First-principles data

ordered CsHgBrI1.5Cl0.5 [Pm, no. 6], -1.6% uniaxial strain along [001] | r²SCAN+D3(BJ) | theoretical smallest direct gap 2.533 eV
Ga2NiRu3 [P-3m1, no. 164] | PBEsol+DMFT | max. long-lived d moment (PM state) 0.181 Bohr magnetons | largest instantaneous d-shell magnetic moment 1.524 Bohr magnetons | quasiparticle mass renormalization 1.314
SnCdPb2Te4 [Cccm, no. 66] | PET-OMat-S (machine-learned potential) | K_0 40 GPa
NbZrCAs [P-3m1, no. 164] | LDA | mean density of states in a window of roughly ±0.4 eV centred on E_F 0.377 states/eV per atom
ordered Ge0.875Si0.125 [P-4m2, no. 115], +1% uniaxial strain along [100] | r2SCAN | c-axis lattice parameter 11.20 Å | ρ 4.942 g/cc | average nearest-neighbor distance ⟨d_NN⟩ 2.438 Å | minimum first-shell distance around Si 2.415 Å | longest Si bond length in the first coordination shell 2.424 Å | mean transverse normal strain -0.204 %
V7Cu [I4/mmm] | LDA | mean density of states in a window of roughly ±0.2 eV centred on E_F 1.235 states/eV per atom
FeMn [R-3m] | BEEF-vdW (remark: not the ground state; doubtful) | V/N 10.5 Å³ per atom
RbKMgSnTe4 [I222] | r2SCAN | V/N 36.1 Å³ per atom
AuCdF5 [P-1, no. 2], -2.25% biaxial strain in the (001) plane | PBEsol | V/N 16.1 Å³ per atom
HfAuZn4 [P6/mmm] | MACE-MPA-0 (machine-learned potential) | formation energy from the elements -0.23 eV atom⁻¹
Au2Pt9Cr [P4/mmm, no. 123], on the lattice of CrPt9Cu2 | MS1 | net magnetization 0.24 Bohr magnetons per atom
NiSi2P3 [Cm] | AM05 | mean density of states in a window of roughly ±0.4 eV centred on E_F 0.315 states/eV per atom
LuHBrI [P-3m1] | MS-B86bl (remark: doubtful: it includes the strain energy of another functional's geometry) | formation energy from the elements -1.23 eV atom⁻¹
MnBaAs [P4/nmm, no. 129] | MACE-MPA-0 (machine-learned potential) (remark: doubtful: it includes the strain energy of another functional's geometry) | formation energy from the elements -0.48 eV atom⁻¹
hafnium triselenide (HfSe3) [Cmcm, no. 63], +1% biaxial strain in the (010) plane | HSE06+D3 | V/N 24.4 Å³ per atom
Y5O7 [C2/m, no. 12], +3% uniaxial strain along [010] | HSE06 | V/N 13.8 Å³ per atom
SnHf5N8 [F-43m, no. 216] | r2SCAN | formation energy from the elements -1.54 eV atom⁻¹
Al2Cu4Ni [R-3m, no. 166], +1.6% uniaxial strain along [11-20] | r2SCAN | mean density of states in a window of roughly ±0.2 eV centred on E_F 0.355 states/eV per atom | E_strained − E_unstrained 0.900 meV atom⁻¹ | applied uniaxial stress (σ > 0 for tension) 1.688 GPa
NbSn4S8Se2 [P3m1] | r²SCAN+rVV10 | V/N 22.9 Å³ per atom
ordered Sc0.6In0.4N [Immm, no. 71] | PET-MAD-S 1.6 (machine-learned potential) | V/N 11.8 Å³ per atom
Pb4FeS2Te3 [I4mm, no. 107] | HSE06 | net magnetization 0.40 Bohr magnetons per atom
ordered Zr0.5Ti0.5PdSi2 [Pm, no. 6] | WC (remark: doubtful: it includes the strain energy of another functional's geometry) | formation energy from the elements -0.56 eV atom⁻¹
CdK2SiTe4 [Fmm2, no. 42], +1.5% biaxial strain in the (010) plane | r2SCAN | V/N 34.2 Å³ per atom
Sc5PSe4 [I4/m], at 2 GPa | SG4 | mean density of states in a window of roughly ±0.2 eV centred on E_F 0.490 states/eV per atom
Pt3Nb [Pm-3m, no. 221] | PET-OMat-S (machine-learned potential) | K_0 247 GPa
Al3TiHf4 [Fmmm, no. 69] | optB88-vdW | mean density of states in a window of roughly ±0.2 eV centred on E_F 1.011 states/eV per atom
Ga2In3BAs6 [P3m1, no. 156] | r2SCAN | formation energy from the elements -0.18 eV atom⁻¹
GaV4C2As [P-6m2, no. 187] | PBEsol (remark: without LO-TO splitting) | top zone-centre optical mode 693 cm-1
SnPb3Se3Te [Amm2, no. 38] | WC | V/N 29.7 Å³ per atom
CoAg2SiTe4 [I-42m, no. 121] | PBEsol | mean density of states in a window of roughly ±0.2 eV centred on E_F 0.697 states/eV per atom | spin polarization near the Fermi level -31.10 % | largest atomic spin magnetic moment 1.357 Bohr magnetons
Al5CoMn4 [P4/mmm, no. 123], -0.5% biaxial strain in the (001) plane | r2SCAN | V/N 12.9 Å³ per atom
SnZnAgNaS4 [I-4, no. 82], +3% biaxial strain in the (100) plane, other dimensions held | DD-r²SCANH | theoretical smallest direct gap 2.278 eV